Formula	Case	Method	Remark	Result
gaseous BClI⁺	singlet, cation of: chloroiodoboron	ωB97X-D3(BJ)	-	harmonic normal-mode frequency no. 1 of 4 counted from the lowest 282 1/cm; harmonic normal-mode frequency no. 2 of 4 counted from the lowest 283 1/cm; harmonic normal-mode frequency no. 3 of 4 counted from the lowest 384 1/cm; harmonic normal-mode frequency no. 4 of 4 counted from the lowest 1320 1/cm
gas-phase fragmentation of Sn(OH) into atomic tin and OH	-	CCSD(T)//ωB97X-D3(BJ)	not checked against measurements; an atom's spin-orbit lowering may be too small	BDE at 0 K 3.72 eV